DFT results

| Compound | Symmetry | Theory | Remark | Energy of mixing ΔE_mix (reference states: Mn3Co3AsP2 and Mn3Co3AsSb2, both in space group P-62m) [meV per atom] |
|---|---|---|---|---|
| Mn3Co3AsSbP | P-6 | LDA | doubtful: it includes the strain energy of another functional's geometry | -13.75 |